trimethylgallium molecule adsorbed on the bare (110) surface of GaP, undissociated, 0.80 molecules/nm² by r2SCAN+rVV10 (remark: at best metastable, as a reacted form is lower in r2SCAN+rVV10) => minimum Ga-P distance between adsorbate Ga and surface P 2.56 Å, largest adsorption-induced change in Ga-C bond length 0.053 Å, largest adsorption-induced change in C-H bond length 0.012 Å